crystal & case & theory & remark & A$_{iso}$(²⁹Si) [MHz] & b(²⁹Si) (A∥ = a + 2b) [MHz] \\
\hline
diamond cubic elemental silicon & Au$_{\mathrm{Si}}$-Na$_{\mathrm{i}}$ complex, charge +1, spin 1/2, about Cs symmetry, nucleus: Si with 4 Si at 2.35 to 2.44 Å and 1 Na at 2.79 Å, 4.55 Å from the atom with the most spin, mean of 2 alike & PBEsol on HSE06 geometries & the ground state is unsure; the isotropic part lacks core polarization & -8.64 & -2.47 \\